First-principles data

formula & space group & method & calculated band gap [eV] \\
\hline
RbCoRuF$_6$ (rubidium cobalt ruthenium fluoride) & P$\bar{1}$ & HSE06 & 2.53 \\
Al2 Ge2 In1 Rh1 Sc3 & Amm2 & r²SCAN & 0.00 \\